Simulation summary

| Crystal | Space group | Functional | Modulus of elasticity in shear [GPa] | Tensile modulus [GPa] | Poisson's coefficient ν | Mass density [g cm⁻³] | Bulk modulus (K) [GPa] | Universal anisotropy index A^U |
|---|---|---|---|---|---|---|---|---|
| monoclinic In5Se5Cl | P2_1/m | r2SCAN+rVV10 | 18.3 | 47.0 | 0.29 | 5.75 | 36.0 | 0.54 |
| orthorhombic CaNiGa2 | Cmcm | DFT-r2SCAN | 38.6 | 97.1 | 0.26 | 5.50 | 63.2 | 0.68 |